Calculated properties

Formula  Space group  Method  Result
TlNiCoCl6  P312  r²SCAN+U+rVV10  calculated smallest valence-to-conduction band separation at the same k-point 1.67 eV; bandgap calculated with spin–orbit coupling (SOC) 1.57 eV
Ag4BrClF2  Pmmn  r2SCAN  electron effective mass along [100] 0.36 m_0; c-axis electron effective mass 0.40 m_0; me*[010] 0.55 m_0
Li2BeGeO4  I-4, tetragonal  r²SCAN+SOC  energy separation of the spin-split valence bands 0.00 meV; conduction-band spin splitting Δc 0.00 meV
YFeCuGe2  I-4m2, tetragonal  r2SCAN  Bader partial charge averaged over Y sites 1.71 e; Bader partial charge averaged over Fe sites 0.09 e; Bader partial charge averaged over Cu sites -0.22 e; Bader partial charge averaged over Ge sites -0.79 e
MgPtPuO6  P-31c, trigonal  r2SCAN  separation of the two highest valence bands in the VBM spin channel 0.27 eV
PaIBr6  C2/m, monoclinic  r²SCAN+SOC  energy separation of the spin-split valence bands 0.00 meV; linear spin-splitting coefficient for holes 0.00 eV Å; conduction-band spin splitting Δc 0.00 meV; spin-splitting coefficient αCB 0.00 eV Å
ZnSc6Se3S2  C2/m, monoclinic  r2SCAN  cell volume per atom 19.5 Å3/atom
Y3Zr  P-6m2, hexagonal  r2SCAN  shear modulus 32.0 GPa; Young's modulus E 79.1 GPa; negative ratio of transverse to axial strain 0.24; crystal density 4.86 g/cm3; bulk modulus 49.7 GPa; elastic anisotropy index Aᵁ 0.05
Ba4Sr2Pd  C2/m, monoclinic  r2SCAN  formation energy per atom -0.21 eV/atom
Ti5MnCo6  Cmmm, orthorhombic  r2SCAN  zz component of the Mn electric-field-gradient tensor in its principal axis system 0.35 ×10²¹ V/m²; EFG asymmetry parameter η at the Mn site 0.04; Mn NQCC (absolute value) 2.82 MHz; highest-frequency Mn NQR line 0.844 MHz
Sr2Ni4GaGe3  P-4m2, tetragonal  r2SCAN  plasma frequency 4.22 eV; root-mean-square Fermi velocity 4.35 ×10⁵ m/s; electrical resistivity times electron MFP 12.5 ×10⁻¹⁶ Ω m²; ωp,min 3.13 eV; maximum plasma frequency 4.67 eV; resistivity–mean free path product along the best axis 10.0 ×10⁻¹⁶ Ω m²
C6H6CuIN2O  P21/c, monoclinic  r²SCAN+rVV10  energy above the hull (EAH) 316 meV per atom; cohesive energy (E_coh) 4.67 eV/atom; crystal density 2.70 g/cm3; SOC-corrected formation energy -0.061 eV/atom
C6H7ClINO4  P-1, triclinic  r²SCAN+rVV10  formation energy per atom -0.11 eV/atom
Mg3Pt4Si2  C2/m, monoclinic  r2SCAN  ε2^inter(0.5 eV) 60; ε2^inter(0.75 eV) 64; ε2^inter(1 eV) 41; ε2^inter(1.25 eV) 31; ε2^inter(1.5 eV) 23; ε2^inter(2 eV) 18
Ba4CuZn  P4/mmm, tetragonal  r²SCAN+rVV10  ε2^inter(0.5 eV) 27; ε2^inter(0.75 eV) 27; ε2^inter(1 eV) 27; ε2^inter(1.25 eV) 24; ε2^inter(1.5 eV) 16; ε2^inter(2 eV) 8.4
SrRhO3  I4/mcm, tetragonal  r2SCAN  magnetization M 0.20 Bohr magnetons per atom
SrMg3Cl8  R-3m, rhombohedral  r²SCAN+rVV10 shifted to the HSE06 gap  photon energy at which the direct absorption coefficient reaches 1 μm⁻¹ 6.55 eV; calculated absorption onset energy minus bandgap 0.06 eV; photon energy at which the direct absorption coefficient reaches 10 μm⁻¹ 7.64 eV; α_direct at λ = 589 nm 0.00 per μm; ideal solar conversion efficiency of a 0.5 micron thick PV cell without phonon-assisted absorption 0.0 %
Ba2Pd6PtSi  C2/m, monoclinic  r2SCAN  per-atom electron population of the occupied Si(3p) states 2.7; occupied Si 3p band center relative to the Fermi level -3.65 eV
ScFeIn2  Cmcm  r2SCAN  3d-projected local density of states at the Fermi level per eV per scandium atom 0.66; 3d-projected local density of states at the Fermi level per eV per iron atom 0.86; 5s-projected local density of states at the Fermi level per eV per indium atom 0.021; 5p-projected local density of states at the Fermi level per eV per indium atom 0.24
TiP2O7  P21/c, monoclinic  r2SCAN  first-neighbor distance r(P–O) 1.51 angstrom; first-neighbor distance r(Ti–O) 1.92 angstrom
TaVIrPt  Pmmm, orthorhombic  r2SCAN  formation energy per atom -0.67 eV/atom
C9H14Cl4  P-1, triclinic  r²SCAN+rVV10  electron mass 8° off the a-axis 3.6 m_0; effective mass mn* for electrons 20° away from [011] 4.1 m_0; effective mass mn* for electrons 21° away from [01−1] 15 m_0
AgHfCl6  C2/m  r²SCAN+rVV10  first-neighbor distance r(Hf–Cl) 2.39 angstrom; first-neighbor distance r(Ag–Cl) 2.48 angstrom
Ba2CaPt7Al2  R-3m, rhombohedral  r2SCAN  bulk modulus 116 GPa